First-principles data

Q: What does GGA-PBEsol give for hexagonal Cu5 Si1 (P6̄2m)?
A: The volume is 11 Å³ per atom.

Q: What does r2SCAN+rVV10 give for a sheet of Hf3SnS8 (P2/m) (1 layer)?
A: The hole mass (harmonic mean over directions) is 0.374 m_e.

Task: estimate the rVV10 result for Cl_S (site 1 of 3) in trigonal Hf1 S3 Sn1 Te1 (P3m1) (substituted fraction x = 1/12).
Answer: density of states within about 0.4 eV of the Fermi level 0.515 states/eV per atom

Task: estimate the PET-OMat-S (machine-learned potential) result for cubic Au1 Sb1 Sn1 (P2₁3).
Answer: lowest optical phonon at the zone centre (negative if imaginary) 36.76 cm⁻¹

Task: estimate the GGA-PBEsol result for In6AlP5Sb2 (R3m).
Answer: formation energy -0.1 eV per atom

Task: estimate the r²SCAN result for Cd2Zn2Hg2S5Te (P1).
Answer: volume 25 Å³ per atom

Q: What does HSE06 give for trigonal Ca1 Mg2 S3(101̄0) (P3̄m1) (9.8 Å thick film)?
A: The calculated smallest direct gap is 1.685 eV.

Q: What does HSE06 give for N_O (2-fold site) in orthorhombic Mg1 O3 V1 (Cmcm) (substituted fraction x = 1/24)?
A: The lattice constant a is 5.260 Å, the lattice constant b is 10.07 Å, the lattice constant c is 5.217 Å, the mean distance from the doped site to its nearest neighbour is 1.566 Å and the change in volume per atom is 0.061 %.

Task: estimate the r2SCAN+SOC result for Ta5W4Pd (P4/mmm) (remark: doubtful: it includes the strain energy of another functional's geometry).
Answer: formation energy -0.1 eV per atom

Q: What does r2SCAN+D3(BJ) give for orthorhombic ordered Mg₀.₅Zn₀.₅S(010) (Pmc2₁) (20.3 Å thick film)?
A: The ionization potential is 6.3 eV.

Task: estimate the SevenNet-0 (machine-learned potential) result for Fe_Ir in orthorhombic Ca2 Ir1 Ru1 Sn4 (Amm2) (substituted fraction x = 1/4) (remark: doubtful: it relaxed to a cell whose proportions differ from the given one's by over 8%).
Answer: substitution energy 1.4 eV

Q: What does rev-vdW-DF2 give for monoclinic ordered Zr₀.₅Ti₀.₅Se₂ (P2/m)?
A: The density of states within about 0.4 eV of the Fermi level is 0.283 states/eV per atom and the energy of mixing from TiSe2 and ZrSe2 in the P-3m1 structure is 19.57 meV/atom.

Task: estimate the WC result for orthorhombic Pd1 Sc1 Y1(001) (Pnma) (8.3 Å thick film).
Answer: work function 2.1 eV

Q: What does HSE06 give for a neutral Cu-on-Ir antisite in MgSc4Ir2Cu (R-3m) (32-atom cell)?
A: The density of states within about 0.4 eV of the Fermi level is 0.525 states/eV per atom.

Task: estimate the r²SCAN result for cubic MgTi₂O₄.
Answer: lattice constant a 8.482 Å
As measured, it has a = 8.474 Å (spinel, powder).

Task: estimate the HSE06+D3(BJ) result for rhombohedral Bi2 Po2 Se1 (R3̄m).
Answer: calculated widest gap near the Fermi level 0.346 eV and calculated gap between filled and empty levels 0.346 eV

Task: estimate the GGA-PBEsol result for Ti_Mo in D019 MoIr₃ (substituted fraction x = 1/6).
Answer: substitution energy -1.8 eV

Q: What does r²SCAN give for SnSi3C2Ge2 (Fmm2)?
A: The lattice constant a is 6.437 Å, the lattice constant b is 7.682 Å and the lattice constant c is 10.62 Å.

Task: estimate the r2SCAN+D3(BJ) result for a sheet of ZrSe2Cl2 (C2/m) (1 layer).
Answer: calculated band gap 1.8 eV

Task: estimate the r²SCAN result for rhombohedral Cu2 Ni3 Ru2(112̄0) (R3̄m) (3.9 Å thick film).
Answer: calculated band gap 0.0 eV

Q: What does BEEF-vdW give for S_O (next to 6 Sr) in cubic ordered Ba₀.₂₅Sr₀.₇₅O (Pm3̄m) (substituted fraction x = 1/16)?
A: The substitution energy is 1.7 eV.

Task: estimate the HSE06 result for Pb_Sn in tetragonal Ni3 Sn1 (I4/mmm) (substituted fraction x = 1/8).
Answer: density of states within about 0.4 eV of the Fermi level 0.420 states/eV per atom

Task: estimate the HISS result for monoclinic Cu4 Si2 Y3(110) (C2/m) (7.6 Å thick film).
Answer: calculated band gap 0.0 eV

Q: What does rev-vdW-DF2 give for tetragonal Cd1 Li2 Si1 Te4 (I4̄2m) (remark: doubtful)?
A: The hole mass (harmonic mean over directions) is 0.369 m_e.

Task: estimate the GGA-PBEsol result for hexagonal Ir1 La6 Sn2(101̄0) (P6̄2m) (7.3 Å thick film).
Answer: surface energy 1.0 J/m²

Task: estimate the LAK result for B_Si (6-fold site) in benitoite-type BaSi₄O₉ (substituted fraction x = 1/8) (remark: doubtful: it includes the strain energy of another functional's geometry).
Answer: substitution energy 5.3 eV

Task: estimate the MGGAC result for Co_Al (site 1 of 2) in trigonal Al3 O2 Sc9 (P3̄m1) (16.7% Co doping).
Answer: density of states within about 0.4 eV of the Fermi level 0.690 states/eV per atom, spin polarisation near the Fermi level 16.23 %, net spin moment of the cell 3.372 μB and largest spin moment on one atom 1.922 μB

Task: estimate the r²SCAN result for trigonal Co1 Cu1 H6 K2(112̄0) (P3̄m1) (8.3 Å thick film).
Answer: surface energy 0.4 J/m²

Q: What does GGA-PBEsol give for Nᵢ⁰ in MgCu2-type LaAl₂ (Al-rich limit, 24-atom supercell) (remark: doubtful)?
A: The formation energy is -0.9 eV.

Q: What does LDA give for monoclinic N6 Sc1 Ti5 (C2/m)?
A: The density of states within about 0.4 eV of the Fermi level is 0.391 states/eV per atom.

Task: estimate the GGA-PBEsol result for tetragonal Au1 Ge2 Zr2(100) (P4/mbm) (6.8 Å thick film).
Answer: density of states within about 0.2 eV of the Fermi level 0.764 states/eV per atom

Q: What does r2SCAN+rVV10 give for trigonal Ba1 Mn1 P2 Se8(101̄0) (P3̄) (10.5 Å thick film)?
A: The ionization potential is 5.9 eV.